Computed values

Compound  Space group  System  Functional  Result
zircon-type gadolinium(III) arsenate  -  -  PBE0  lowest optical phonon at the zone centre (negative if imaginary) 100.4 cm⁻¹
SrAgSCl  P4/nmm  ε = +2.4% along [001], all other strain components zero  DFT-r2SCAN  lowest optical phonon at the zone centre (negative if imaginary) 33.61 cm⁻¹; mean electronic relative permittivity 5.030; long-wavelength refractive index (mean over directions) 2.243
AlLa2  P4/mmm  -  DFT-HSE06  lowest optical phonon at the zone centre (negative if imaginary) 49.55 cm⁻¹
ordered BeZn0.5Hg0.5S2  P-42m  (001) plane strained biaxially by +1%  PET-OMAD-S (machine-learned potential)  lowest optical phonon at the zone centre (negative if imaginary) 68.80 cm⁻¹
Ba2SrWO6  Fm-3m  on the lattice of Ba2CaWO6  DFT-PBEsol  lowest optical phonon at the zone centre (negative if imaginary) -173.3 cm⁻¹; mean electronic relative permittivity 4.588; long-wavelength refractive index (mean over directions) 2.142; birefringence (extraordinary less ordinary index) 0.000
Mg2Cl3Br  Pmm2  -  r2SCAN+D3(BJ)  lowest optical phonon at the zone centre (negative if imaginary) 47.17 cm⁻¹
Ag2CdGeSeTe3  Cm  +2% uniaxial strain along [100], other dimensions held  MACE-MPA-0 (machine-learned potential)  lowest optical phonon at the zone centre (negative if imaginary) 32.66 cm⁻¹
ordered Hg0.25Zn0.75Se0.5Te0.5  R3m  uniaxial strain ε = +1% along [1-100]  DFT-PBEsol  lowest optical phonon at the zone centre (negative if imaginary) 19.86 cm⁻¹
TiCu2Al3  P4/mmm  -  DFT-PBEsol  lowest optical phonon at the zone centre (negative if imaginary) 115.2 cm⁻¹; resistivity from phonons at 300 K (in the basal plane) 19.48 μΩ cm; resistivity from phonons at 300 K (along c) 19.76 μΩ cm; electron-phonon coupling constant λ 0.370; electrons' mean free path at 300 K 7.120 nm
Sr3BiBr3  Pm-3m  -  DFT-PBEsol  lowest optical phonon at the zone centre (negative if imaginary) 36.23 cm⁻¹; mean electronic relative permittivity 5.332; long-wavelength refractive index (mean over directions) 2.309; birefringence (extraordinary less ordinary index) 0.000
ordered Cs1.5Li1.5Bi  R-3m  -  DFT (LDA)  lowest optical phonon at the zone centre (negative if imaginary) 32.50 cm⁻¹
ordered Ta0.5Nb0.5Bi  Pmm2  (010) plane strained biaxially by -1%  PET-MAD-S 1.6 (machine-learned potential)  lowest optical phonon at the zone centre (negative if imaginary) 41.71 cm⁻¹
ordered Si0.5Ge0.5  C2/m  -  DFT-PBEsol  lowest optical phonon at the zone centre (negative if imaginary) 72.51 cm⁻¹; mean lattice thermal conductivity at 300 K 48.52 W/(m K); mean lattice thermal conductivity at 300 K with a single isotope of each element 54.57 W/(m K)
CuInGa4Se8  P-42m  -  PET-OMAD-S (machine-learned potential)  lowest optical phonon at the zone centre (negative if imaginary) 50.64 cm⁻¹; mean lattice thermal conductivity at 300 K 4.766 W/(m K); lattice thermal conductivity across the c axis at 300 K 5.322 W/(m K); lattice thermal conductivity along the c axis at 300 K 3.654 W/(m K); mean lattice thermal conductivity at 300 K with a single isotope of each element 4.842 W/(m K)
Hf2WAl3  R-3m  -  DFT-PBEsol  lowest optical phonon at the zone centre (negative if imaginary) 97.83 cm⁻¹
Ta3NbSe8  R-3m  -  rVV10  lowest optical phonon at the zone centre (negative if imaginary) 74.88 cm⁻¹
Mg3Zn3S2Te4  P3m1  constrained to the Cd3Zn3S2Te4 lattice  DFT-PBEsol  lowest optical phonon at the zone centre (negative if imaginary) 23.71 cm⁻¹
CaLaNi  I4mm  -  DFT-PBEsol  lowest optical phonon at the zone centre (negative if imaginary) 74.05 cm⁻¹; resistivity from phonons at 300 K (in the basal plane) 64.55 μΩ cm; resistivity from phonons at 300 K (along c) 108.5 μΩ cm; electron-phonon coupling constant λ 0.663; electrons' mean free path at 300 K 2.172 nm
zinc-blende GaAs  F-43m  +2.25% shear strain between [110] and [001]  DFT-r2SCAN  lowest optical phonon at the zone centre (negative if imaginary) 263.1 cm⁻¹
ZrTiPd  P4/nmm  -  DFT-HSE06  lowest optical phonon at the zone centre (negative if imaginary) 82.48 cm⁻¹
Zr4PdAu  P4/mmm  -  DFT-HSE06  lowest optical phonon at the zone centre (negative if imaginary) 62.32 cm⁻¹
Pd2PtCu  P4/mmm  on the lattice of Pd2PtAu  EAM (force field)  lowest optical phonon at the zone centre (negative if imaginary) 68.90 cm⁻¹
KH3N3C3O3Cl  R3m  -  MACE-MPA-0 (machine-learned potential)  lowest optical phonon at the zone centre (negative if imaginary) 42.06 cm⁻¹
Y2In  P63/mmc  uniaxial strain ε = -1.2% along [1-100]  DFT-HSE06  lowest optical phonon at the zone centre (negative if imaginary) 66.55 cm⁻¹